Computed values

With DFT-HSE06, we obtain for the (001) facet of OsAl$_2$ (I4/mmm, No. 139) (t$_{film}$ = 8.3 Å) a calculated band gap of 0.00 eV. Calculations on the (100) facet of Hf$_2$Ga$_2$Al (Fdd2, No. 43) (t$_{film}$ = 4.7 Å) with BLYP yield an electronic DOS in a window of about ±0.2 eV centered on the Fermi energy of 0.784 states/eV per atom. With DFT (LDA), we obtain for Ag at the Ni position (Ag$_\text{Ni}$) (site 1 of 2) in Co$_3$Pd$_5$Ni$_2$ (P3m1, No. 156) (doped with 25% silver) an electronic DOS in a window of about ±0.4 eV centered on the Fermi energy of 1.245 states/eV per atom, a near-E$_F$ spin polarization of -55.58 %, a M$_{tot}$ per cell of 15.78 Bohr magnetons and a largest local magnetic moment (spin contribution) of 1.939 Bohr magnetons. Calculations on Ta$_2$Fe$_7$NiRh$_2$ (Cmm2, No. 35) (dopants close together) with DFT-r2SCAN yield an electronic DOS in a window of about ±0.4 eV centered on the Fermi energy of 0.807 states/eV per atom, a near-E$_F$ spin polarization of -44.47 %, a M$_{tot}$ per cell of 35.48 Bohr magnetons and a largest local magnetic moment (spin contribution) of 2.743 Bohr magnetons. Calculations on Sn$_5$CdTe$_3$Se$_3$ (P1, No. 1) with BEEF-vdW (remark: doubtful) yield an effective mass of electrons of 0.22 mₑ. With BEEF-vdW, we obtain for Ge at the Sb position (Ge$_\text{Sb}$) in Ba$_2$Mg$_4$Sn$_3$Sb (P$\bar{4}$m2, No. 115) (on 1 of 4 sublattice sites) (remark: doubtful: it includes the strain energy of another functional's geometry) a substitution energy E$_{sub}$ of 0.44 eV. Calculations on BaSrAgB2S6 (Cm) with TM (remark: doubtful: the cell and its end members may not have kept one structure) yield a mixing enthalpy with respect to C2/m Ba$_2$AgB$_2$S$_6$ and C2/m Sr$_2$AgB$_2$S$_6$ of 2.508 meV/atom. With HSE03, we obtain for Se at the N position (Se$_\text{N}$) in Mn$_3$N$_2$ (I4/mmm, No. 139) (on 1 of 16 sublattice sites) a M$_{tot}$ per cell of 2.335 Bohr magnetons. With DFT-PBEsol, we obtain for the (100) surface of VRu4Ge3 (I4/mmm) (10.6 Å film) a largest local magnetic moment (spin contribution) of 0.137 Bohr magnetons. Calculations on a neutral Mn antisite on the Zn site (Mn$_\text{Zn}$) in MnAu$_5$Zn$_2$ (Pbam, No. 55) (32-atom supercell, referenced to the pure elements) with DFT (LDA) (remark: doubtful: it includes the strain energy of another functional's geometry) yield a ΔE$_f$ of 0.86 eV. With DFT-r2SCAN, we obtain for the (11$\bar{2}$0) facet of BaSrO$_2$ (P$\bar{6}$m2, No. 187) (t$_{film}$ = 3.6 Å) an ionization potential of 1.98 eV. With TM, we obtain for Ba$_2$RuInO$_6$ (Fm$\bar{3}$m, No. 225) (remark: not the ground state) a calculated widest gap in the density of states around E$_F$ of 0.609 eV and a calculated electronic gap between occupied and empty levels of 0.609 eV. Calculations on a neutral Br vacancy (4-fold site) in KLiBr2 (Cmcm) (32-atom cell) with DFT-PBEsol yield a M$_{tot}$ per cell of 1 Bohr magnetons and a largest local magnetic moment (spin contribution) of 0.024 Bohr magnetons. With PET-MAD-S 1.6 (machine-learned potential), we obtain for the neutral Ba vacancy (V$_\text{Ba}$) in Ba$_2$SnBiO$_6$ (Fm$\bar{3}$m, No. 225) (40-atom supercell, referenced to the pure elements) a ΔE$_f$ of 6.87 eV. Calculations on the (101) surface of PtSe (P42/m) (9.6 Å film) with DFT-HSE06 yield a calculated band gap of 0.89 eV. With optB88-vdW, we obtain for the neutral Mg vacancy (Vac$_\text{Mg}$) in MgVF$_6$ (R$\bar{3}$, No. 148) (32-atom supercell, referenced to the pure elements) (remark: doubtful: it includes the strain energy of another functional's geometry) a ΔE$_f$ of 6.87 eV. With r2SCAN+rVV10, we obtain for RbKMg$_2$BiSb (Imm2, No. 44) (remark: doubtful: it includes the strain energy of another functional's geometry) a heat of formation of -0.66 eV atom⁻¹. With DFT-PBEsol, we obtain for the neutral Ni vacancy (V$_\text{Ni}$) in CrPtPdNi (F222, No. 22) (32-atom simulation cell) an average outward relaxation of the first-neighbor shell around the defect of -0.015 Å and a greatest distance moved by any host atom of 0.042 Å. With DFT-PBEsol, we obtain for the (100) surface of Mg2ZnN2 (C2/m) (18.5 Å film) a surface energy γ of 1.27 J m-2. Calculations on the (100) facet of NaPdTl$_2$F$_6$ (I4/mmm, No. 139) (t$_{film}$ = 5.9 Å) with DFT-HSE06 (remark: doubtful: it includes the strain energy of another functional's geometry) yield a surface energy γ of 0.28 J m-2. Calculations on Ba at the La position (Ba$_\text{La}$) in La$_2$ScIr$_4$Ga$_3$ (C222, No. 21) (on 1 of 6 sublattice sites) with vdW-DF yield an electronic DOS in a window of about ±0.4 eV centered on the Fermi energy of 0.546 states/eV per atom. With r2SCAN+SOC, we obtain for NbCu$_2$ (P6$_3$/mmc, No. 194) an electronic DOS in a window of about ±0.4 eV centered on the Fermi energy of 1.052 states/eV per atom. With rev-vdW-DF2, we obtain for the (001) facet of Hf$_6$CuZn$_5$ (Immm, No. 71) (t$_{film}$ = 6.9 Å) a work function of 4.54 eV. With SevenNet-0 (machine-learned potential), we obtain for Se at the Te position (Se$_\text{Te}$) in CuZn$_2$GaTe$_4$ (I$\bar{4}$2m, No. 121) (on 1 of 20 sublattice sites) a substitution energy E$_{sub}$ of -0.29 eV.